DFT results

Compound & Space group & Case & expt. & Method & Remark & Result \\
\hline
ZrCoNiSi₂ & I-4m2, No. 119 & Hf_Zr, 1 in every 5 substituted & - & PBEsol & doubtful & net spin magnetisation per cell 3.004 μ_B \\
LaIrP & I4₁md, No. 109 & (110) face, 4.4 Å thick film & bulk LaIrP (I41md): band gap = 0 eV (a metal, no gap) & PBEsol & - & calculated band-gap energy 0.00 eV \\
PtNiGeSi & P4mm & (110) surface, 9.4 Å film & - & PBEsol & - & workfunction 4.79 eV \\
ordered InTe₀.₅Se₀.₂₅S₀.₂₅ & P3m1, No. 156 & neutral V_In (site 1 of 4), 32-atom host supercell & - & PBE+D3(BJ) & doubtful: the moment doesn't fit the electron count, so bands are partly filled on this k-mesh & net spin magnetisation per cell 0.557 μ_B; largest atomic spin magnetic moment 0.035 μ_B \\
ordered Zn₀.₇₅Cd₀.₂₅O & P-43m, No. 215 & - & - & SevenNet-0 (machine-learned potential) & - & bulk modulus 121 GPa \\
Al₂MnCu & P4/mmm, No. 123 & (110) face, 5.9 Å thick film & - & LDA & - & N(E) within ~0.2 eV of E_F 0.530 states/eV per atom; spin polarization around the Fermi energy -45.71 %; largest atomic spin magnetic moment 3.262 μ_B \\
ordered TiCl₁.₅Br₁.₅ & R3, No. 146 & - & - & PBE+D3(BJ) & - & net spin moment 0.25 Bohr magnetons per atom \\
Pt₆CoPdSi₈ & Pm, No. 6 & - & - & PBEsol & - & N(E) within ~0.4 eV of E_F 0.253 states/eV per atom; E_mix (ref. Pt₃PdSi₄ and Pt₃CoSi₄, both P21/m) 1.723 meV atom⁻¹ \\
Cu₃Sn & P6₃/mmc, No. 194 & (0001) face, 4.2 Å thick film & - & r²SCAN & - & mean nearest-neighbour (NN) spacing 2.574 Å; height difference between the highest and lowest nuclei in the film 2.510 Å; shortest interatomic contact 2.507 Å \\
Al₅GaNP₂As₃ & Cm, No. 8 & - & - & GFN1-xTB (tight binding) & - & V/N 20.1 Å3/atom \\
Hf3TiS8 & P2/m & - & - & PET-MAD-S 1.6+D3(BJ) (machine-learned potential) & - & lowest zone-centre optic mode frequency (negative when imaginary) 60.57 cm⁻¹ \\
ordered W₀.₅Mo₀.₅SSe & Cm, No. 8 & isolated sheet, thickness 1 layer & - & PBE+D3(BJ) & doubtful & conduction-band effective mass 0.58 mₑ \\